Computed values

Crystal & Case & Theory & Remark & Bonded Mo–H distance [Å] & Minimum Mo–Mo bond length [Å] & Longest Mo–Mo bond length [Å] & Distance from Mo to the nearest C atom of the adsorbate [Å] & Length of the longest molybdenum–carbon bond to the adsorbed species [Å] & Distance from Mo to the bonded Mo atom of the adsorbate [Å] \\
\hline
adsorbate-free Mo(110) & surface Mo atom (bonded to H and 10 Mo, and to 2 C and Mo of the adsorbate; 0.1 Å above the adsorbate-free surface's top heavy atom) beside reacted Mo(C6H6)2 (split into C12H11Mo (on Mo) and H (on Mo)), coverage 0.89 per nm² & r2SCAN+rVV10 & other products may be lower & 2.03 & 2.65 & 3.36 & 2.49 & 2.70 & 3.07 \\